formula; space group; case; method; remark; result
hydroxylated anatase TiO2(001) surface bearing 4.7 terminal OH/nm², after 3.1 OH/nm² were substituted by F; -; 1.28 nm² supercell; RPBE//r²SCAN+rVV10; a rebuilt layer, which a real surface needn't reach; vacuum potential energy step change from the unmodified surface, relative to the deep-slab potential 0.64 eV
gas-phase negative ion formation via e⁻ + IrF3 → IrF2⁻ + F; -; -; ωB97M-V//ωB97X-D3(BJ); not checked against measurements; thermodynamic threshold energy at 0 K 0.49 eV
shorted metal-ferroelectric-metal structure of Pca2_1 Hf0.5Zr0.5O2(001) with Ir(111) as top and bottom electrodes; -; tFE = 8 cation layers, ordered alloy, Ir (FCC) strained to match the FE, single domain, abrupt metal/FE interfaces, P = 0 for cubic fluorite; PBEsol with a finer k-mesh on r²SCAN+rVV10 geometries; "the same calculation in HSE06 missed its lab check; the electrode is strained by up to 6.7%"; "n-type SBH (polarization away from the interface) 2.50 eV; Schottky barrier for electrons ΦBn (P toward the contact) 2.60 eV; depth of the valence-band maximum below the electrode Fermi level (P away from the interface) 1.57 eV; Φp (P pointing toward the interface) 1.47 eV"
amorphous InGaZnO4 with 6.9 OH per nm²; -; "surface Ga atom (bonded to 5 O; 4.4 Å below the adsorbate-free surface's top heavy atom) beside reacted H2S (split into SH (on Zn) and H (on O)), coverage 0.86 per nm²"; HSE06 ΔSCF on r²SCAN+rVV10 geometries; "its lab check passed, but had no case like this; one small patch, and a learned potential made the glass; the surface is metastable, as it has a lower form; other products may be lower"; Ga 2p3/2 CLS relative to the substrate component 0.15 eV
interstitial H in non-crystalline Ga2O3; -; N = 180 atoms, sample 6; r²SCAN + transition-state theory; "a learned potential made the glass; the activation energy is too high, to judge by measurements"; "log10 of the defect diffusion coefficient in cm²/s at 100 °C, with the Fermi level at the CBM and trapping at charge -1 -23.3; log10 of the defect diffusion coefficient in cm²/s at 200 °C, with the Fermi level at the CBM and trapping at charge -1 -18.7; log10 of the defect diffusion coefficient in cm²/s at 300 °C, with the Fermi level at the CBM and trapping at charge -1 -15.8; log10 of the defect diffusion coefficient in cm²/s at 400 °C, with the Fermi level at the CBM and trapping at charge -1 -13.7"
Si(100)-(2×1) with every dimer capped by one NH2 and one H, the NH2 groups aligned on one side of the row; -; intact adsorbed MgCp2, adsorbate coverage of 0.85 per nm²; r²SCAN on r²SCAN+rVV10 geometries; partly dissociated, with a bond stretched by over 18%; vacuum level (VL) shift due to the adsorbate, referenced to the adsorbate-free surface 1.00 eV
pair of neutral C and Xe atoms in vacuum; -; state: lowest found, energy reference: free atoms; scalar-relativistic CCSD(T); not checked against measurements; "E_int at R = 1.6 Å 5.068 eV; E_int at R = 1.8 Å 2.041 eV; E_int at R = 2 Å 0.788 eV; E_int at R = 2.2 Å 0.269 eV; E_int at R = 2.4 Å 0.059 eV"
In-Ga-Zn oxide (amorphous, 2:1:1 metal atomic ratio); -; "Zn atom (bonded to 5 O; 2.45 Å from the defect) at interstitial H (charge -1; as a hydroxyl; nearest metals Ga at 2.3 Å, Zn at 2.5 Å, In at 2.7 Å, In at 2.8 Å and Zn at 2.8 Å)"; DFT-r2SCAN; "not checked against measurements; a learned potential made the glass; it may ionize in a larger cell; metals trap two of the electrons, and in HSE06 such forms are almost never as stable as charge +1; includes a lasting rearrangement of the glass; without the cell's charged background, about 0.2 eV higher per unit of positive charge; with the core hole its sign may differ"; "initial-state Zn 1s core-level binding energy shift relative to the Zn average in the defect-free film 0.27 eV; ΔEB(Zn 1s, initial state) with respect to the same site in the defect-free cell 0.37 eV"
layer of SiO2 on top of Si3N4; -; "N atom (bonded to 4 Si at 1.76 to 1.98 Å; 1.9 Å from the defect's centre; 3.5 Å into the amorphous Si3N4 from the interface) at a Si dangling bond (backed by two N and one O) (charge +1; 1.9 Å into the amorphous Si3N4 from the interface) in a stack"; HSE06 ΔSCF; "atoms' shifts narrowly missed their lab check; one small model of the interface"; N 1s chemical shift from the average binding energy in the bulk-like region of the amorphous Si3N4 in the absence of the defect 2.16 eV
hexagonal AlN; #186; wurtzite, uniaxial compression along [0001], all other stress components relaxed; DFT-r2SCAN; -; "shortest Al–N bond length at peak stress among bonds present in the unstrained crystal 1.87 Å; largest separation of initially neighbouring aluminum and nitrogen atoms at the highest stress reached 1.88 Å"
gas-phase dissociative ionization e⁻ + AlMe(hfac) → Al(hfac)⁺ + CH3 + 2 e⁻; -; hfac: hexafluoroacetylacetonato; ωB97M-V//ωB97X-D3(BJ); not checked against measurements; thermodynamic threshold energy at 0 K 10.91 eV
MAX-phase Ti2GaC; -; r2SCAN lattice parameters and atomic positions; HSE06 + Boltzmann transport with a constant mean free path; not checked against measurements; "orbital magnetoresistance with the field perpendicular to the current (three-axis average, field × mean free path = 100 T nm) 1.6 %; orbital magnetoresistance with the field perpendicular to the current (three-axis average, field × mean free path = 1000 T nm) 51 %; longitudinal orbital magnetoresistance Δρ/ρ at Bℓ = 100 T nm, averaged over three axes 0.47 %; longitudinal orbital magnetoresistance Δρ/ρ at Bℓ = 1000 T nm, averaged over three axes 8.0 %"
diamond (C); -; Ti at a substitutional site, ground-state configuration in each charge state; DFT-r2SCAN; -; "lowest eigenvalue of the elastic dipole tensor in charge state +1, with the Fermi level at the VBM (positive for lattice expansion) 14.7 eV; second-largest principal value of the elastic dipole tensor Pij at q = +1 with the Fermi level at the valence band edge (positive sign for expansion) 36.3 eV; elastic dipole tensor, max. principal value (q = +1, EF at VBM, > 0 for expansion) 46.0 eV"
clean copper (111) surface; -; "MoCl5 adsorbed on a full inhibitor layer of ethanol (bound by EtOH → C2H5O* + ½ H2; 4.7 per nm²), surface cell area 1.48 nm²"; optB88-vdW//r²SCAN+rVV10; "not checked against measurements; the inhibitors move aside, over an unknown barrier"; molecular adsorption energy (negative if bound) -2.29 eV
gaseous HfCl2(NEt2); -; name: dichloro(diethylamido)hafnium; binary-encounter-Bethe (BEB) theory on Hartree-Fock orbitals with an ωB97M-V threshold; "not checked against measurements; Hartree-Fock's electronic state may differ from DFT's"; "total ionization cross section at an incident electron energy of 50 eV 21.4 Å²; total ionization cross section at an incident electron energy of 70 eV 22.7 Å²; total ionization cross section at an incident electron energy of 100 eV 22.0 Å²; total ionization cross section at an incident electron energy of 200 eV 17.4 Å²; total ionization cross section at an incident electron energy of 500 eV 10.1 Å²; total ionization cross section at an incident electron energy of 1000 eV 6.12 Å²"
Ta_ad on free-standing ML 2H-WSe2; -; -; r²SCAN+rVV10; "the same atoms are lower as another defect; such values missed their lab check"; "(+/0) defect level above the top of the valence band 0.74 eV; (+/0) defect level below the bottom of the conduction band 0.96 eV; ε(+1/0) vs. vacuum -4.61 eV; (0/-) defect level above the top of the valence band 1.51 eV; (0/-) defect level below the bottom of the conduction band 0.19 eV; ε(0/-1) vs. vacuum -3.83 eV"
clean C54 TiSi2(001) surface; -; "surface Ti atom (bonded to 8 Si, and to Cl and Al of the adsorbate; 0.1 Å above the adsorbate-free surface's top heavy atom) beside intact adsorbed AlCl3, adsorbate coverage of 0.64 per nm²"; RPBE ΔSCF on r²SCAN+rVV10 geometries; "its lab check passed, but had no case like this; the thin slab distorts; the surface is metastable, as it has a lower form; at best metastable, as a reacted form is lower; a bond of the surface opens"; Ti 2p3/2 CLS relative to the substrate component 0.77 eV
surface reaction CH3OH_ads → CH3O_ads + H_ads on Al3Sc(111), Al/Sc termination; -; -; rev-vdW-DF2; -; "transition-state O–H bond length for the bond being broken 1.33 Å; ν_imag of the transition state (magnitude, slab frozen) 1252 cm-1; Bader charge on the adsorbate in the transition state (net) -0.73 e; ZPE correction to the forward barrier -0.20 eV"
molecular N2 interstitial defect in amorphous InGaO (In/Ga = 1/5); -; at a void-edge site hosting molecular N2 at q = 0, neither N coordinated to a metal, EF = EC, N2 gas reference; HSE06 (relaxed in HSE06); "a learned potential made the glass; not checked against measurements; without dispersion; one site in one model"; formation energy in charge state 0 1.57 eV
wurtzite Al0.67Sc0.33N with La on 8.33% of the cation sites; -; stress-free, one quasi-random Al28Sc16La4N48 cell; DFT-HSE06; -; "static dielectric tensor component ε11 = ε22 at constant strain (3 ∥ c) 10.89; c-axis static dielectric constant, strain-clamped 14.72"
atomic H adsorbed on Ir(111) precovered with 3.9 F per nm²; -; 1.03 nm² cell; rev-vdW-DF2; this method missed its lab check on clean surfaces; "formation energy referenced to gas-phase H2 -0.49 eV; change in adsorbate binding energy from the clean surface (positive = weakened, negative = strengthened) 0.01 eV"
amorphous Al2O3 with 7.2 OH per nm²; -; "reaction O-[C2H6ClSi]* + MoO2Cl2 → O-MoO2Cl* + [C2H6ClSi]Cl at a full inhibitor layer of dichlorodimethylsilane (bound by SiMe2Cl2 + H* → SiC2H6Cl* + HCl; 3.6 per nm²), 1.11 nm² cell, gas at 10 Pa"; transition-state theory on ωB97M-V//r²SCAN+rVV10; "not checked against measurements; one patch of a glass that a learned potential made; the slab has a lower form; with estimated vibrations"; "Arrhenius activation energy at 400 °C, relative to the adsorbed state 2.00 eV; log10[k(400 °C)/s⁻¹] for the adsorbed precursor state reacting -2.6; log10 of the reverse rate constant in s⁻¹ at 400 °C 8.8; log10 γ (γ = reaction probability per collision) at 400 °C -16.6"
WO3 (amorphous, OH: 4.1 nm⁻², W native oxide model) vs HfO2 (amorphous, OH: 6.7 nm⁻²); -; "initial uptake of MoO2Cl2 after the inhibitor (dimethylamino)trimethylsilane (100 Pa; a full layer wherever it stays), precursor partial pressure 10 Pa"; transition-state theory on r²SCAN+rVV10 (no better than guessing on published processes); "this method missed its lab check on sticking probabilities; first steps on ideal surfaces, not a film's selectivity; one patch of a glass that a learned potential made; this approach missed its lab check on selectivity; uptake on oxidised W is rough"; log10 of the uptake rate on oxidised W over that on HfO2 at 250 °C -13.6
Σ = 3 (55-4)_1/(-1-18)_2 asymmetrical [1-10] tilt boundary in b.c.c. tungsten; -; -; DFT-r2SCAN; this method missed its lab check; "excess energy of the grain boundary per unit area 1.548 J/m²; Vxs/A 0.15 Å"